Compound; Theory; Result
W Σ5(210) grain boundary with B at interstitial site 1; PET-MAD (a learned potential); "segregation energy per defect -4.37 eV; excess volume 0.424 Å"
H hopping along O-Si⁴⁺-O at a thick rough Si(001)/SiO2 interface, model A (around 21: Si-O-Si 136° and 142°) at -1.5% strain with charge +1; r2SCAN (CP2K, relaxed, mesh: 1, test path: True); "formation energy relative to the atom in crystalline Si and a host with the same charge -0.731 eV; migration barrier 1.33 eV"
As for Si in the film (site 5, with 7 Ti and 1 Si as neighbours) at a contact of amorphous Ti0.50Si0.50 on Si, sample 4; PET-MAD (a learned potential, unrelaxed); segregation energy from the bulk -0.478 eV
H2(HO)Si-OSiF3 molecule; OrbMol (a learned potential, on PBE0 structures); "Si-O bond energy 6.212 eV; reaction energy with an F atom -0.385 eV"
a Σ11(332) grain boundary in Cu with S in hole 1 and O in hole 2 and O for its tight atom; PET-MAD (a learned potential); "segregation energy per defect -0.321 eV; boundary energy 0.254 J/m²; excess volume 1.32 Å"
Li jump along the O-Si⁴⁺-O unit at site 30, with Si-O-Si bond angles of 153° and 157°, in SiO2/Si(001) interface model B at an applied strain of -1.5%; hybrid DFT (HSE06); "formation energy relative to the atom in crystalline Si -0.556 eV; energy change in the hop -0.276 eV; migration barrier 0.0463 eV"
oxygen on Rh(111), after 30 L of O2 at 300 K; kinetic Monte Carlo on PET-MAD (a learned potential); oxygen coverage 0.68 ML
(10-14) GB in Ru with C inserted in interstice 1; PET-MAD (a learned potential); "segregation energy per defect -1.26 eV; excess volume 0.354 Å"